Computed values

Al5C3N (space group P63/mmc), (0001) surface, ending in AlN over Al, from the bulk band edges by hybrid DFT (HSE06) → E_vac − E_VBM 5.2 eV